Calculated properties

Task: estimate the GGA-PBEsol result for AgIrTi<sub>4</sub> in P4/mmm.
Answer: volume 15.9 Å³ per atom